Simulation summary

Compound; System; Functional; Remark; Ligand uptake energy (negative = exothermic) [eV]
sixfold-coordinated site on the α-AlF3 (01-12) surface; reaction Al(CO)* + CO(g) → Al(CO)2* at a top Al atom (originally bonded to 6 F), cell area 1.92 nm²; rev-vdW-DF2//r2SCAN+rVV10; "not checked against measurements; a state may be metastable"; 1.76
fluorinated rutile SnO2(110), with 9.3 F per nm²; reaction Sn* + N2H4(g) → Sn(N2H4)* at a top Sn atom (originally bonded to 5 O and 1 F), 1.29 nm² cell; rev-vdW-DF2//r2SCAN+rVV10; "not checked against measurements; a state may be metastable; sensitive to the slab's thickness"; -1.12
F-terminated m-ZrO2(-111) (18.0 F nm⁻²); "reaction ZrBr3* + F* + HBr(g) → ZrBr4* + HF(g) at a top Zr atom (originally bonded to 6 F; already out on the surface, 6.4 Å from its lattice site), 1.33 nm² supercell with the surface rebuilt"; RPBE//r2SCAN+rVV10; "not checked against measurements; a state may be metastable; the surface has many rebuilt forms, and lower ones may exist; the surface is metastable, as it has a lower form"; 0.66
SnF4(001); reaction SnBr3* + F* + HBr(g) → SnBr4* + HF(g) at a top Sn atom (originally bonded to 6 F), 1.65 nm² cell; RPBE//r2SCAN+rVV10; "not checked against measurements; a state may be metastable"; -0.46